DFT results

Formula & Case & Theory & Remark & Quadrupole coupling C_Q of ¹¹⁵In [MHz] \\
\hline
amorphous InGaZnO4 with a low mass density of 5.24 g cm⁻³ & In atom (bonded to 6 O; 3.48 Å from the defect) at an O vacancy holding one H (charge +1; as H on metal; the missing O was bonded to 2 In and 1 Ga; nearest metals In at 2.0 Å, Ga at 2.0 Å, In at 2.1 Å, Ga at 3.0 Å and In at 3.5 Å) & HSE06 on r2SCAN geometries & such values missed their lab check, which had only other elements; a learned potential made the glass & 166 \\